Simulation summary

hybrid DFT (HSE06) run on CuCdVO4 (Cmcm), (111) surface, ending in half a plane of Cd over O, from the bulk band edges finished: VBM depth below vacuum = 5.72 eV
hybrid DFT (HSE06) run on Be₂SnSiAs₄ (I4̄, No. 82), (110) face, outermost layer BeSnAs₂, subsurface As, from the bulk band edges finished: VBM depth below vacuum = 5.26 eV
hybrid DFT (HSE06) run on Na₂CdCl₄ (Pbam, No. 55), (110) face, outermost layer Na, subsurface Cl, from the bulk band edges finished: VBM depth below vacuum = 7.65 eV
DFT (r2SCAN) run on NbVO5 (P4/nmm), (101) surface, ending in O over O and O, from the bulk band edges finished: VBM depth below vacuum = 8.78 eV
hybrid DFT (HSE06) run on Ca₆MoO₈ (I4/mmm, No. 139), (110) face, outermost layer Ca₂MoO₄, subsurface O, from the bulk band edges finished: VBM depth below vacuum = 3.20 eV
r2SCAN+rVV10 run on CsSCN (caesium thiocyanate) (Pnma, No. 62), (100) face, outermost layer S, subsurface CsC, from the bulk band edges finished: VBM depth below vacuum = 5.82 eV
hybrid DFT (HSE06) run on pyrite-type platinum dinitride, (110) face, outermost layer N, subsurface Pt (out of Pt₂N₂) and N, from the bulk band edges finished: VBM depth below vacuum = 5.63 eV
hybrid DFT (HSE06) run on Bi2SnTe4 (R-3m), (0001) surface, ending in Te over Bi, from the bulk band edges finished: VBM depth below vacuum = 5.12 eV
r2SCAN+rVV10 run on Ca3As4 (Fdd2), (101) surface, ending in As over As and 2 Ca, from the bulk band edges finished: VBM depth below vacuum = 4.04 eV
hybrid DFT (HSE06) run on WSb₂O₆ (P1̄, No. 2), (100) face, outermost layer Sb, subsurface O and O, from the bulk band edges finished: VBM depth below vacuum = 6.37 eV
r2SCAN+rVV10 run on C8H7NdO9 (P-1), (001) surface, ending in O (out of HO) over O, half a plane of C, H, H (out of HO) and HO, from the bulk band edges (remark: 4f levels left out) finished: VBM depth below vacuum = 9.06 eV
hybrid DFT (HSE06) run on SrTm₂O₄ (Pnma, No. 62), (100) face, outermost layer a half layer of Sr, subsurface O, from the bulk band edges (remark: 4f levels left out) finished: VBM depth below vacuum = 4.28 eV